PBEsol predicts that ordered Cd0.5Hg0.5Se0.5Te0.5 (R3m, no. 160) has a lowest optical phonon frequency at Γ (imaginary shown as negative) of 24.78 cm^-1. PET-OMat-S (machine-learned potential) gives AsInP2 (Cm, no. 8) a V/N of 22.6 Å³/atom. PBEsol gives ordered Mg0.5Hg0.5Te (P4/mmm, no. 123) a near-Fermi-level density of states (DOS, window half-width ≈ 0.2 eV) of 0.348 states/eV per atom, a Hill shear modulus of 23.18 GPa, an E_VRH of 60.98 GPa, an elastic constant C11 of 89.19 GPa, an elastic constant C12 of 46.21 GPa and an elastic constant C13 of 32.37 GPa. PBEsol predicts that SnWO5 (Pm) has a V/N of 13.6 Å³/atom. PBE gives CdZn2Se3 (P3m1) (+1.5% uniaxial strain along [11-20]) a directional harmonic mean hole mass ⟨1/mh*⟩⁻¹ of 0.247 mₑ, a strain energy Es of 0.991 meV/atom and a tension-positive uniaxial stress of 0.821 GPa. rev-vdW-DF2 predicts that thortveitite-type In2Ge2O7 (C2/m, no. 12) ([010] axis strained uniaxially by -2%) has an average electron effective mass of 0.24 mₑ. PET-MAD-S 1.6 (machine-learned potential) predicts that hcp Ru (at 2 GPa) has a lowest optical phonon frequency at Γ (imaginary shown as negative) of 189.9 cm^-1. PBEsol predicts that LaAlO3 (P3m1, no. 156) (remark: doubtful) has a directional harmonic mean hole mass ⟨1/mh*⟩⁻¹ of 1.176 mₑ. MACE-MPA-0 (machine-learned potential) predicts that CdHg5Te6 (C2, no. 5) has a lowest optical phonon frequency at Γ (imaginary shown as negative) of 15.59 cm^-1. PBEsol gives Zr2HfCN2 (P3m1, no. 156) a near-Fermi-level density of states (DOS, window half-width ≈ 0.2 eV) of 0.283 states/eV per atom. HSE06 predicts that BaHgO2 (P3_121, no. 152) has a calculated Eg (direct) of 3.905 eV. SCAN predicts that Na6MnTe4 (P63mc) (spins alternating (0001) planes) has a magnetic moment per atom of 0.00 μB/atom.